1. CsAgZnTe2 (I-4m2): BLYP electron effective mass 0.17 m_0
2. Al5PAs4 (I-4m2): PBEsol+D3(BJ) (remark: doubtful) electron effective mass 0.33 m_0
3. Mg4S2SeTe (P4mm): AM05 electron effective mass 0.29 m_0
4. NaAlO2 (P63/mmc), on the lattice of AgAlO2: DFT (LDA) electron effective mass 0.36 m_0
5. Ba3Ga2O6 (I4/mmm): hybrid DFT (HSE06) electron effective mass 0.39 m_0
6. CaSn2O5 (C2/c): MS1 electron effective mass 0.31 m_0
7. Ga2GeSe (I-42d): PBEsol+D3(BJ) electron effective mass 0.03 m_0
8. Zn4TaNbN6 (C2): DFT-PBEsol electron effective mass 0.70 m_0
9. RbRhTe2 (R-3m): DFT (r2SCAN) electron effective mass 0.23 m_0
10. ScAgSe2 (C2/m): r2SCAN+rVV10 electron effective mass 0.83 m_0
11. InGaAl4P2Sb4 (Cm): PBEsol+D3(BJ) (remark: doubtful) electron effective mass 0.09 m_0
12. CsKPdH2 (I4mm): mBJ electron effective mass 0.49 m_0
13. SnGeSi2O8 (C2/m): DFT (r2SCAN) electron effective mass 0.32 m_0
14. InSnI3 (C2/m): DFT (LDA) electron effective mass 0.30 m_0
15. InAl6P7 (Imm2): DFT (r2SCAN) (remark: doubtful) electron effective mass 0.34 m_0
16. Ca3Nb2O8 (C2/m): DFT-PBEsol electron effective mass 0.59 m_0
17. Na2CdSiS2Se2 (Fmm2): hybrid DFT (HSE06) electron effective mass 0.24 m_0
18. Ca6SeSTe4 (C2/m): DFT-PBEsol (remark: doubtful) electron effective mass 0.35 m_0
19. AgCuTlInTe4 (I-4): hybrid DFT (HSE06) (remark: doubtful: the gap is so narrow that the bands may be inverted) electron effective mass 0.03 m_0
20. BaSnS2 (Pm): DFT (r2SCAN) electron effective mass 0.35 m_0
21. Sr2MnI6 (P-31m): DFT (LDA) (remark: doubtful) electron effective mass 6.38 m_0
22. Ga3Al2BN6 (P3m1): DFT (LDA) electron effective mass 0.30 m_0
23. Be2CdZn3Te6 (P3m1): hybrid DFT (HSE06) electron effective mass 0.15 m_0
24. Sr2GaO3H (I4mm): DFT-PBEsol electron effective mass 0.46 m_0
25. Pb3SnSe3Te (R3m): r2SCAN+rVV10 (remark: doubtful) electron effective mass 0.13 m_0
26. Bi4Te4SeS (P2/m): r2SCAN+D4 electron effective mass 0.11 m_0
27. LaInSe2 (R-3m): DFT-PBEsol (remark: doubtful) electron effective mass 0.81 m_0
28. SrLi2GeS2Se2 (C2): hybrid DFT (HSE06) electron effective mass 0.40 m_0
29. HfPt2S3Se3 (Cm): r2SCAN+D3(BJ)-ATM+SOC electron effective mass 0.49 m_0
30. Rb3TaSe2Po2 (Fmm2): r2SCAN+D3(BJ)-ATM electron effective mass 0.95 m_0
31. InGaAlSb3 (C222_1): DFT-PBEsol electron effective mass 0.02 m_0
32. BaSr2Sc4O9 (R-3m): DFT (r2SCAN) electron effective mass 0.70 m_0